Simulation summary

Ag2HgSiS4 [Pmn21] by MS0 → median energy of optical excitations 5.681 eV
ordered ZnAs$_{1.25}$P$_{0.75}$ [P1, No. 1] by HSE → median energy of optical excitations 4.895 eV
Na2Li2SnO4 [P-1] by HSE12 → median energy of optical excitations 11.11 eV
MgBeGe2P4 [C2] by N12-SX → median energy of optical excitations 5.425 eV
AgLiCdSiS4 [I-4] by r²SCAN → median energy of optical excitations 6.687 eV
BeCu2GeS4 [C2] by HSE → median energy of optical excitations 6.668 eV
CoAsP [P2$_{1}$/c, No. 14] by optPBE-vdW → median energy of optical excitations 2.749 eV
ZnHgV$_{2}$O$_{7}$ [C2, No. 5] by HSE → median energy of optical excitations 7.263 eV